Computed values

Compound  Symmetry  System  Functional  Remark  E_form (E_F at midgap) [eV]  Equilibrium charge state for a mid-gap Fermi level [e]
GeSi3  P-4m2  manganese interstitial (Mn_i), ordered compound, μ_i set to the pure elements  rev-vdW-DF2 with HSE06 band edges  a lower state may be missing; not checked against measurements  1.74  1